Computed values

| Formula | Space group | Functional | Result |
|---|---|---|---|
| hexagonal Pb7Cl2F12 | P-6, No. 174 | r2SCAN shifted to the HSE06 gap with spin–orbit coupling | refractive index for 589 nm light polarised normal to the c axis 2.00; refractive index n in the crystallographic c direction at λ = 589 nm 2.03 |
| monoclinic In3Pt2Ca2 | C2/m, No. 12 | r2SCAN | elastic constant C11 103 GPa; elastic constant C12 54.0 GPa; elastic constant C13 45.1 GPa; elastic constant C22 133 GPa; elastic constant C23 76.0 GPa; elastic constant C33 130 GPa |